DFT results

pristine (110) facet of rutile-phase SnO₂, etch step CH3F(g) → CH3 (on 1 O) + F (on 1 Sn) (CH3F breaking its C-F bond), 1.29 nm² cell / r²SCAN+rVV10 (remark: sensitive to the slab's thickness) / change in outward dipole moment per cell from the initial surface to the adsorbed products 0.18 e Å
dissociative attachment of a free electron to RhCl(OH) (gas phase, products Rh(OH)⁻ and Cl) / CCSD(T)//ωB97X-D3(BJ) (remark: not checked against measurements; a ground state's spin is unsure) / reaction threshold energy from thermochemistry at 0 K 2.41 eV
OSG network (SiCOH) of composition Si₂₇C₁₈O₄₅H₅₄ with 1.5 silicon atoms per CH3 group, reaction Si-O + H2O → Si-OH + H-O of one molecule with one Si-O bond, at one 1.61 Å bond picked for a low transition state, with the attacked Si bonded to 4 O, and the leaving O to 2 Si at an angle of 133° to the bond / PBE0-D3(BJ) on r²SCAN+rVV10 geometries (remark: barely checked against measurements; the glass is a bond-switching model; probably about 0.2 eV too low, to judge by coupled cluster on molecules) / transition state energy E_TS (referenced to the free gas and pristine glass) 1.00 eV / E_act with respect to the molecule's most favorable state next to the bond 1.11 eV
Al at the (10-12)[1-210] symmetric tilt grain boundary in hcp Ru, one solute atom per 0.69 nm² / RPBE (remark: the same calculation in r2SCAN missed its lab check) / impurity segregation energy from substitutional solution in bulk ruthenium, energetically most favourable site (negative if bound) -0.54 eV
gaseous TiBr3, 10 Pa in 100 Pa of N2 / unimolecular rate theory on r²SCAN-D4//PBE0-D3(BJ) (remark: the same calculation in ωB97M-V missed its lab check on main-group rates) / log₁₀ k_uni,tot (s⁻¹), upper bound for one-step decomposition at T = 100 °C -39.1 / log₁₀ k_uni,tot (s⁻¹), upper bound for one-step decomposition at T = 200 °C -28.2 / log₁₀ k_uni,tot (s⁻¹), upper bound for one-step decomposition at T = 300 °C -21.1 / log₁₀ k_uni,tot (s⁻¹), upper bound for one-step decomposition at T = 400 °C -16.3
Al(N(CH₃)₂)2(acac) adsorbate on the (Al,Ir)-terminated IrAl(110) slab, acac: acetylacetonate / rev-vdW-DF2 / longest carbon-oxygen bond length in the adsorbate 1.48 Å / longest aluminum-nitrogen bond length in the adsorbate 1.89 Å / longest carbon-nitrogen bond length in the adsorbate 1.49 Å
reaction in water in which HO₂⁻ retains its O–O bond while cleaving the Si–Ge bond of a Si(GeH₃)(OH)₂-GeH₃ cluster used to model SiGe, 3 further explicit waters, etchant at 1 mol/L, associative path / B3LYP-D4/C-PCM (remark: this method missed its lab check; ωB97M-V's barriers for Ge and SiGe are far above those from measured etch rates) / Gibbs free energy increase at 25 °C between the two points that define the ωB97M-V barrier 51.7 kJ/mol
AlN [P63mc], interstitial H at the inversion domain boundary of the type IDB* on (10-10), charge +1 / r2SCAN meta-GGA (remark: not checked against measurements) / segregation energy at the lowest-energy site in the fault (negative = bound) -0.516 eV